We ran r2SCAN meta-GGA on the Coᵢ defect in In₂Al₄O₉ (P3̄c1) (remark: with one Al atom pushed out of its site, may include the filling of a band, with the framework broken) and found that its binding energy of a single interstitial Co atom is -5.41 eV.
We ran r2SCAN meta-GGA on interstitial Co in Al7C3N3 (P63mc) and found that its binding energy of a single interstitial Co atom is -2.44 eV, its relaxation volume of one Co interstitial is 8.2 Å3 and its change in total magnetization of the cell upon insertion of one Co atom is 1.71 μ_B.